Simulation summary

Task: estimate the r2SCAN ΔSCF on r2SCAN+rVV10 geometries result for a C atom (in a molecule with no bond to the surface; bonded to 3 H and Pt; one of 3 alike) of intact adsorbed Pt(MeCp)Me3 on bare NiAl(110) (coverage 1.08 per nm²) (remark: its lab check passed, but had no case like this; the hole is probably overscreened in this small cell; a charge-transfer final state, so the main line may lie higher).
Answer: binding energy of the C 1s photoemission line (zero at the Fermi level, calibrated using one measured line) 284.06 eV

Q: What does HSE06 ΔSCF on r2SCAN+rVV10 geometries give for a C atom (bonded to H and 2 C; one of 5 alike) of intact adsorbed aniline on bare, unpassivated (111) Cu2O (θ = 0.81 nm⁻²) (remark: its lab check passed, but had no case like this; another termination may be more stable; the surface is metastable, as it has a lower form; includes a rearrangement of the slab; less sure, as electrons probably drifted into a level that the hole pulls down)?
A: The BE(C 1s) relative to E_vac of the surface prior to adsorption (single-line experimental calibration) is 290.04 eV.

Q: What does PBEsol ΔSCF on r2SCAN+rVV10 geometries give for a C atom (bonded to 2 H and 2 C) of intact adsorbed Si(nPr)Cl3 on bare W(110) (coverage 0.88 per nm²) (remark: its lab check passed, but had no case like this; at best metastable, as a reacted form is lower)?
A: The binding energy of the C 1s photoemission line (zero at the Fermi level, calibrated using one measured line) is 285.15 eV.

Q: What does HSE06 ΔSCF on r2SCAN+rVV10 geometries give for a C atom (bonded to H, O and 2 C) of intact adsorbed AlMe2(OiPr) on bare monoclinic ZrO2(-111) (coverage 0.75 per nm²) (remark: its lab check passed, but had no case like this)?
A: The BE(C 1s) relative to E_vac of the surface prior to adsorption (single-line experimental calibration) is 291.64 eV.

Task: estimate the PBEsol ΔSCF on r2SCAN+rVV10 geometries result for a C atom (in C2H5Al; bonded to 3 H and C) of reacted AlEt3 (split into C2H5Al (on Pd) and 2 × C2H5 (on Pd)) on bare Pd(111) (coverage 0.95 per nm²) (remark: its lab check passed, but had no case like this; other products may be lower; a charge-transfer final state, so the main line may lie higher).
Answer: binding energy of the C 1s photoemission line (zero at the Fermi level, calibrated using one measured line) 284.48 eV

Q: What does HSE06 ΔSCF on r2SCAN+rVV10 geometries give for a C atom (in a molecule with no bond to the surface; bonded to H, 2 C and Mo; one of 12 alike) of intact adsorbed Mo(C6H6)2 on amorphous Al2O3 with 7.2 OH per nm² (coverage 0.90 per nm²) (remark: its lab check passed, but had no case like this; one small patch, and a learned potential made the glass; the surface is metastable, as it has a lower form)?
A: The BE(C 1s) relative to E_vac of the surface prior to adsorption (single-line experimental calibration) is 289.30 eV.

Q: What does RPBE ΔSCF on r2SCAN+rVV10 geometries give for a C atom (bonded to 3 H and N; one of 4 alike) of intact adsorbed Hf(NEtMe)4 on bare, unpassivated NiSi(010) (space group No. 62, Pnma setting, b shortest) (θ = 0.44 nm⁻²) (remark: its lab check passed, but had no case like this; the thin slab distorts; the surface is metastable, as it has a lower form; a charge-transfer final state, so the main line may lie higher)?
A: The binding energy of the C 1s photoemission line (zero at the Fermi level, calibrated using one measured line) is 286.32 eV.

Task: estimate the RPBE ΔSCF on r2SCAN+rVV10 geometries result for a C atom (in C4CrO4; bonded to O and Cr, and to Rh of the surface; C-O 1.21 Å, C-Cr 1.90 Å, C-surface Rh 2.10 Å) of reacted Cr(CO)6 (split into C4CrO4 (on Rh) and 2 × CO (on Rh)) on Rh(111) (clean surface) (θ = 1.01 nm⁻²) (remark: its lab check passed, but had no case like this; other products may be lower).
Answer: binding energy of the C 1s photoemission line (zero at the Fermi level, calibrated using one measured line) 285.14 eV

Q: What does HSE06 ΔSCF on r2SCAN+rVV10 geometries give for a C atom (in CH3Al; bonded to 3 H and Al) of reacted AlHMe2 (split into CH3Al (on F) and CH4 (with no bond to the surface)) on fluorinated monoclinic HfO2(-111), with 18.3 F per nm² (coverage 0.76 per nm²) (remark: its lab check passed, but had no case like this; the surface is metastable, as it has a lower form; other products may be lower)?
A: The BE(C 1s) relative to E_vac of the surface prior to adsorption (single-line experimental calibration) is 290.87 eV.

Task: estimate the r2SCAN ΔSCF on r2SCAN+rVV10 geometries result for a C atom (in C2H6N; bonded to 3 H and N; one of 2 alike) of reacted Ti(NMe2)4 (split into C6H18FN3Ti (with F from the slab, with no bond to the surface) and C2H6N (on Si)) on F-terminated Si(100)-(2×1) (one F per dimer atom) (θ = 0.85 nm⁻²) (remark: its lab check passed, but had no case like this; other products may be lower).
Answer: BE(C 1s) relative to E_vac of the surface prior to adsorption (single-line experimental calibration) 291.19 eV

Q: What does HSE06 ΔSCF on r2SCAN+rVV10 geometries give for a C atom (bonded to 2 H, N and C; C-N 1.50 Å, C-C 1.52 Å) of intact adsorbed Zr(NEtMe)4 on bare (0001) face of beta-Si3N4 (θ = 0.67 nm⁻²) (remark: its lab check passed, but had no case like this; the surface is metastable, as it has a lower form; partly dissociated, with a bond stretched by over 18%)?
A: The BE(C 1s) relative to E_vac of the surface prior to adsorption (single-line experimental calibration) is 290.67 eV.

Task: estimate the PBEsol ΔSCF on r2SCAN+rVV10 geometries result for a C atom (in C14H20HfO; bonded to H, 2 C and Hf; one of 3 alike) of reacted Hf(MeCp)2Me(OMe) (rearranged) on Mo(110) (clean surface) (θ = 0.65 nm⁻²) (remark: its lab check passed, but had no case like this; other products may be lower).
Answer: binding energy of the C 1s photoemission line (zero at the Fermi level, calibrated using one measured line) 284.63 eV

Task: estimate the r2SCAN ΔSCF on r2SCAN+rVV10 geometries result for a C atom (bonded to H, 2 C and Ir; one of 5 alike) of intact adsorbed (1,3-cyclohexadiene)(methylcyclopentadienyl)iridium on Ir(111) (clean surface) (θ = 0.98 nm⁻²) (remark: its lab check passed, but had no case like this; partly dissociated, with a bond stretched by over 18%).
Answer: binding energy of the C 1s photoemission line (zero at the Fermi level, calibrated using one measured line) 283.90 eV

Q: What does RPBE ΔSCF on r2SCAN+rVV10 geometries give for a C atom (in C3H9Si; bonded to 3 H and Si; one of 2 alike) of reacted SiMe3(OMe) (split into C3H9Si (on Si and Ti) and CH3O (on Ti)) on clean C54-TiSi2(001) (θ = 0.64 nm⁻²) (remark: its lab check passed, but had no case like this; the thin slab distorts; the surface is metastable, as it has a lower form; other products may be lower)?
A: The binding energy of the C 1s photoemission line (zero at the Fermi level, calibrated using one measured line) is 284.23 eV.

Q: What does r2SCAN ΔSCF on r2SCAN+rVV10 geometries give for a C atom (bonded to 3 H and C; one of 3 alike) of intact adsorbed (3-aminopropyl)triethoxysilane on Cu(111) (clean surface) (θ = 0.67 nm⁻²) (remark: its lab check passed, but had no case like this)?
A: The binding energy of the C 1s photoemission line (zero at the Fermi level, calibrated using one measured line) is 284.70 eV.

Q: What does HSE06 ΔSCF on r2SCAN+rVV10 geometries give for a C atom (in C11H25HfN3; bonded to 3 H and N; C-N 1.45 Å; one of 5 alike) of reacted HfCp(NMe2)3 (turned into C11H25HfN3 (with H2 from the slab, on O)) on hydroxylated β-Ga2O3(010), with 5.8 terminal OH and 5.8 bridging OH per nm² (coverage 0.73 per nm²) (remark: its lab check passed, but had no case like this; other products may be lower)?
A: The BE(C 1s) relative to E_vac of the surface prior to adsorption (single-line experimental calibration) is 291.00 eV.